DFT results

When Cu2CdSiS3Se (Cm) is calculated with r2SCAN+D3(BJ)-ATM, the volume is 19.6 Å³ per atom.